[DFT (r2SCAN)] cubic Y2O3, As dopant on an O site, 1/24 substitution: total magnetization of the cell = 1 μB, largest local magnetic moment (spin contribution) = 0.312 μB
[DFT-PBEsol] In3P2As (space group P6_3mc), neutral As on the In site (next to 3 As and 1 P), supercell size: 36 atoms: total magnetization of the cell = 0.005 μB, largest local magnetic moment (spin contribution) = 0.001 μB
[r2SCAN+D4] AgCuAsO4 (space group I-4), neutral Li in an interstitial position, supercell size: 28 atoms: total magnetization of the cell = 3 μB, largest local magnetic moment (spin contribution) = 0.510 μB
[optB88-vdW] SnSi2 (space group P2/m), As dopant on a Si site (site 2 of 4), 1/16 substitution (remark: doubtful): total magnetization of the cell = 0.217 μB, largest local magnetic moment (spin contribution) = 0.023 μB
[DFT-PBEsol] ScHfTaO6 (space group P4_2nm), neutral Ta vacancy, supercell size: 36 atoms: total magnetization of the cell = 5 μB, largest local magnetic moment (spin contribution) = 0.941 μB
[DFT (r2SCAN)] PbC2N2S2 (space group C2/c), neutral N on the S site, supercell size: 28 atoms: total magnetization of the cell = 1 μB, largest local magnetic moment (spin contribution) = 0.275 μB
[r2SCAN+rVV10] MnPd14Cu (space group P4/mmm), Zn substituting for Pd (site 4 of 5), 1 in 28 (remark: doubtful): total magnetization of the cell = 13.71 μB
[r2SCAN+rVV10] SrY2Te4 (space group Cmcm), Bi dopant on a Te site (next to 4 Y), 1/16 substitution: total magnetization of the cell = 1 μB, largest local magnetic moment (spin contribution) = 0.429 μB
[DFT-PBEsol] La3MoO6 (space group R-3), neutral O vacancy (next to 1 Mo), supercell size: 40 atoms (remark: not the ground state): total magnetization of the cell = 12 μB, largest local magnetic moment (spin contribution) = 1.851 μB
[rev-vdW-DF2] Ca2SnO4 (space group Pbam), C dopant on an O site (5-fold site), 1/32 substitution: total magnetization of the cell = 2 μB, largest local magnetic moment (spin contribution) = 0.789 μB
[DFT-PBEsol] ScAl2N3 (space group I-4m2), Fe dopant on an Al site, 1/10 substitution: total magnetization of the cell = 5 μB, largest local magnetic moment (spin contribution) = 3.395 μB
[DFT (LDA)] HfTiO4 (space group Pnc2), neutral native Ti interstitial, supercell size: 24 atoms (remark: doubtful): total magnetization of the cell = 0.399 μB, largest local magnetic moment (spin contribution) = 0.172 μB